Calculated properties

intermetallic CaPd$_6$In$_6$ [Immm, #71] / DFT (r2SCAN) / absorption cross section per unit volume of a small sphere in water from 400 to 700 nm 21 μm²/μm³ / absorption cross section per unit volume of a small sphere in water from 700 to 1350 nm 4.7 μm²/μm³
barium gallium germanide (Ba$_3$Ga$_2$Ge$_2$) [C2/m, #12] / DFT (r2SCAN) / absorption cross section per unit volume of a small sphere in water from 400 to 700 nm 14 μm²/μm³ / absorption cross section per unit volume of a small sphere in water from 700 to 1350 nm 6.2 μm²/μm³
palladium aluminum silicide (Pd$_5$Al$_2$Si) [Pbam, #55] / DFT (r2SCAN) / absorption cross section per unit volume of a small sphere in water from 400 to 700 nm 23 μm²/μm³ / absorption cross section per unit volume of a small sphere in water from 700 to 1350 nm 5.5 μm²/μm³
Al$_2$Cu$_2$PdIrTi$_2$ [P$\bar{4}$m2, #115] / DFT (r2SCAN) / absorption cross section per unit volume of a small sphere in water from 400 to 700 nm 14 μm²/μm³ / absorption cross section per unit volume of a small sphere in water from 700 to 1350 nm 4.1 μm²/μm³
Pd3In7 [Im-3m] / DFT (r2SCAN) / absorption cross section per unit volume of a small sphere in water from 400 to 700 nm 11 μm²/μm³ / absorption cross section per unit volume of a small sphere in water from 700 to 1350 nm 3.3 μm²/μm³
holmium rhodium silicide (HoRh$_2$Si$_2$) [I4/mmm, #139] / DFT (r2SCAN) / absorption cross section per unit volume of a small sphere in water from 400 to 700 nm 22 μm²/μm³ / absorption cross section per unit volume of a small sphere in water from 700 to 1350 nm 4.8 μm²/μm³
intermetallic La$_2$IrZn$_3$Ga$_4$ [P$\bar{4}$m2, #115] / DFT (r2SCAN) / absorption cross section per unit volume of a small sphere in water from 400 to 700 nm 17 μm²/μm³ / absorption cross section per unit volume of a small sphere in water from 700 to 1350 nm 5.3 μm²/μm³
La4AuGeO [Cmcm] / DFT (r2SCAN) / absorption cross section per unit volume of a small sphere in water from 400 to 700 nm 22 μm²/μm³ / absorption cross section per unit volume of a small sphere in water from 700 to 1350 nm 6.0 μm²/μm³
CaRh2Ga2 [I4/mmm] / DFT (r2SCAN) / absorption cross section per unit volume of a small sphere in water from 400 to 700 nm 20 μm²/μm³ / absorption cross section per unit volume of a small sphere in water from 700 to 1350 nm 4.4 μm²/μm³
Ni6ZnAl [P-6m2] / DFT (r2SCAN) / absorption cross section per unit volume of a small sphere in water from 400 to 700 nm 18 μm²/μm³ / absorption cross section per unit volume of a small sphere in water from 700 to 1350 nm 3.5 μm²/μm³
europium chromium arsenide (EuCr$_2$As$_2$) [I4/mmm, #139] / DFT (r2SCAN) / absorption cross section per unit volume of a small sphere in water from 400 to 700 nm 15 μm²/μm³ / absorption cross section per unit volume of a small sphere in water from 700 to 1350 nm 10 μm²/μm³
VCoRu2 [P4/mmm] / DFT (r2SCAN) / absorption cross section per unit volume of a small sphere in water from 400 to 700 nm 6.8 μm²/μm³ / absorption cross section per unit volume of a small sphere in water from 700 to 1350 nm 2.4 μm²/μm³
intermetallic La$_5$PdSn$_2$ [Pbam, #55] / DFT (r2SCAN) / absorption cross section per unit volume of a small sphere in water from 400 to 700 nm 20 μm²/μm³ / absorption cross section per unit volume of a small sphere in water from 700 to 1350 nm 6.1 μm²/μm³
intermetallic BaCa$_2$RhIn [P4/mmm, #123] / DFT (r2SCAN) / absorption cross section per unit volume of a small sphere in water from 400 to 700 nm 24 μm²/μm³ / absorption cross section per unit volume of a small sphere in water from 700 to 1350 nm 9.4 μm²/μm³
vanadium tungsten boride (VWB$_3$) [Cmcm, #63] / DFT (r2SCAN) / absorption cross section per unit volume of a small sphere in water from 400 to 700 nm 17 μm²/μm³ / absorption cross section per unit volume of a small sphere in water from 700 to 1350 nm 3.9 μm²/μm³
intermetallic Ti$_2$Rh$_3$Ga [P$\bar{3}$m1, #164] / DFT (r2SCAN) / absorption cross section per unit volume of a small sphere in water from 400 to 700 nm 8.9 μm²/μm³ / absorption cross section per unit volume of a small sphere in water from 700 to 1350 nm 5.6 μm²/μm³